Zr-Mn-Zn-Cu compound ZrMnZn3Cu in R3m, #160 by r2SCAN → E_form -0.20 eV atom⁻¹